Simulation summary

PBEsol gives the neutral point defect H_i in HfCo2 (Fd-3m, No. 227) (24-atom cell, Hf-rich) a formation energy of 0.11 eV.
WC gives the neutral point defect V_Sr in BaSr2P2O8 (R-3m, No. 166) (26-atom cell, from the pure elements) (remark: doubtful: it includes the strain energy of another functional's geometry) a formation energy of 10.00 eV.
LDA gives a neutral O vacancy in a sheet of PbO (36-atom cell, O-rich) (remark: doubtful: it includes the strain energy of another functional's geometry) a formation energy of 3.90 eV.
PBEsol predicts that the neutral point defect Fe_Mn in MnPtFe6 (P4/mmm, No. 123) (32-atom cell, from the pure elements) (remark: doubtful) has a formation energy of 0.27 eV.
PBE+D3 predicts that the neutral point defect V_Al in α-lithium aluminate (28-atom cell, from the pure elements) (remark: doubtful: it includes the strain energy of another functional's geometry) has a formation energy of 11.64 eV.
SevenNet-l3i5 (machine-learned potential) gives a neutral Ta vacancy in TiTaAlC (P-3m1) (32-atom cell, from the pure elements) a formation energy of 3.19 eV.
PBEsol gives the neutral point defect V_N (site 2 of 5) in Ga6N5P (Cm, No. 8) (24-atom cell, from the pure elements) a formation energy of 2.78 eV.
PBEsol predicts that the neutral point defect V_Ca (3-fold site) in orthorhombic dicalcium silicide (24-atom cell, Ca-rich) (remark: doubtful) has a formation energy of 2.74 eV.